According to r²SCAN+U, SrDy₂CuO₅ (Pnma) has a largest spin moment within a sphere without 4f moments of 0.66 μB and a best other order less best altermagnet of -1.4 meV per magnetic atom.
At the DFT-r2SCAN level, Dy₆Co₂Ga (Immm) shows a largest spin moment within a sphere without 4f moments of 0.82 μB.
According to DFT-r2SCAN, PrRuO3 (Pnma) has a largest spin moment within a sphere without 4f moments of 0.57 μB, a mean spin splitting in the top 1 eV of filled states of 0.014 eV and a mean spin splitting in the bottom 1 eV of empty states of 0.006 eV.
At the DFT-r2SCAN level, PrMnB₄ (Pbam) shows a largest spin moment within a sphere without 4f moments of 2.62 μB and a best other order less best altermagnet of -9.1 meV per magnetic atom.
According to DFT-r2SCAN, NdCoGe (P4/nmm) has a largest spin moment within a sphere without 4f moments of 1.50 μB.
At the DFT-r2SCAN level, Tb₂Co₃Si₅ (C2/c) shows a largest spin moment within a sphere without 4f moments of 0.65 μB.
At the DFT-r2SCAN level, NdMnGe (P4/nmm) shows a largest spin moment within a sphere without 4f moments of 3.90 μB.
According to DFT-r2SCAN, Ba₂PrRuO₆ (Fm-3m) has a largest spin moment within a sphere without 4f moments of 1.59 μB.